First-principles data

[r2SCAN+rVV10] α-cristobalite SiO2(101) surface with 4.9 single silanols/nm², etch step (*O)2Si(OH)2 + H2O(g) + NH3(g) → (*O)Si(OH)3 + *OH + NH3(g) (H2O breaking the Si-O back bond, with NH3 as the proton's relay; once the site has reacted with 1 H2O), in-plane cell area of 1.63 nm²: slab HOMO energy vs. vacuum before the reaction step = -8.41 eV, energy of the lowest unoccupied state of the initial slab, referenced to vacuum = -1.82 eV, vacuum-referenced energy of the slab's highest occupied state after reaction and desorption of any volatile product = -7.68 eV, vacuum-aligned lowest unoccupied level of the product slab, free of gaseous products = -1.50 eV
[r2SCAN+rVV10] (2×1)-reconstructed Si(001) slab with the remaining surface sites capped by Cl atoms, reaction SiH3Cl(g) → SiH3* + Cl* (dissociative adsorption) at the two atoms of one dimer (bare Si and bare Si), simulation cell of area 2.36 nm² (remark: its k-points omit Γ, so the gap may be too wide): slab HOMO energy vs. vacuum before reaction = -6.06 eV, E_LUMO of the slab vs. vacuum (before the step) = -4.90 eV
[r2SCAN+rVV10] amorphous Si3N4 with surface densities of 4.3 NH2 and 4.3 NH per nm², inhibitor layer of benzenethiol (bound by PhSH + NH2* → C6H5S* + NH3), in-plane cell area 1.16 nm², areal density of 0.9 molecules/nm² (remark: one patch of a glass that a learned potential made; the slab has a lower form; this layer may not form): E_HOMO − E_vac of the slab = -4.87 eV, conduction band minimum of the slab relative to vacuum = -1.37 eV